First-principles data

[r²SCAN+SOC] Cd3Mg3S5Te in P3m1: volume = 25.5 Å³/atom
[GGA-PBEsol] hexagonal MnCoGe in P63/mmc, +2.4% biaxial strain in the (10-10) plane: lowest optical phonon at the zone centre (negative if imaginary) = 101.5 cm⁻¹